Formula; Space group; System; Theory; Remark; Result
SrLu2O4; Pnma; -; r²SCAN; -; "electron Frohlich coupling 2.45; electron polaron binding 163 meV; electron polaron mass 1.2 m_e; mean longitudinal polar phonon 65 meV"
SrCdBi2; I4/mmm; electrons; HSE06 with spin–orbit coupling; -; "Seebeck coefficient at 900 K (doping 1e+18 per cm³) -80 μV/K; Seebeck coefficient at 900 K (doping 1e+19 per cm³) -80 μV/K; Seebeck coefficient at 900 K (doping 1e+20 per cm³) -85 μV/K; Seebeck coefficient at 900 K (doping 1e+21 per cm³) -52 μV/K"
Cu2CdSnSeS3; Cm; -; r2SCAN with spin–orbit coupling; The undoped crystal's own electrons and holes change the coefficient by 10 μV/K or more up to 10¹⁸ per cm³ at 300 K, up to 10¹⁹ at 600 K and up to 10²⁰ at 900 K, and the second set's often at heavier doping and lower temperature too. Those values, of which some even have their sign reversed, hang on the gap, and on giving electrons and holes the same relaxation time. r2SCAN usually makes a gap too narrow. HSE06 gives these bands a gap of 0.97 eV; "undoped Seebeck coefficient (best conducting, 300 K) -297 μV/K; undoped Seebeck coefficient (best conducting, 600 K) -147 μV/K; undoped Seebeck coefficient (best conducting, 900 K) -109 μV/K; undoped Seebeck coefficient (second, 300 K) -246 μV/K; undoped Seebeck coefficient (second, 600 K) -128 μV/K; undoped Seebeck coefficient (second, 900 K) -83 μV/K"
CaAl2As2O7; R32; hole-type charge carriers; HSE06 with spin–orbit coupling; The holes are so heavy that they may hop rather than move in bands, which the calculation assumes; "Seebeck coefficient at 900 K (doping 1e+18 per cm³) 871 μV/K; Seebeck coefficient at 900 K (doping 1e+19 per cm³) 672 μV/K; Seebeck coefficient at 900 K (doping 1e+20 per cm³) 474 μV/K; Seebeck coefficient at 900 K (doping 1e+21 per cm³) 276 μV/K"